crystal & case & theory & remark & harmonic wavenumber [cm-1] \\
\hline
α-cristobalite SiO2(101) with 4.9 single silanols per nm² & gain peak (mostly the O-H stretch of OH bonded to C and Hf) in the infrared difference spectrum (after less before, reacting groups only, field normal to the surface, 20 cm-1 line width) of the step O-HfCl3* + glycol → O-HfCl2(OCH2CH2OH)* + HCl (earlier: HfCl4 binds at O-H and loses Cl as HCl), 1.6 nm² cell & r²SCAN+rVV10 & such values missed their lab check in r2SCAN+rVV10; the product may have lower forms & 3759 \\